## Sn2S3, Cl substituting for S (2-fold site) in a sheet, 1 in 18
HSE06 hybrid DFT results
theoretical maximum bandgap in the neighbourhood of the Fermi energy: 1.487 eV
theoretical ε(lowest unoccupied) − ε(highest occupied): 0.000 eV